DFT results

At the GGA-PBEsol level, Hg3Pb3SeTe5 (Cm, #8) shows an average volume per atom of 34.5 Å^3/atom.
According to SCAN+rVV10, RbCsH2Br3Cl (C2, #5) has an average volume per atom of 30.7 Å^3/atom.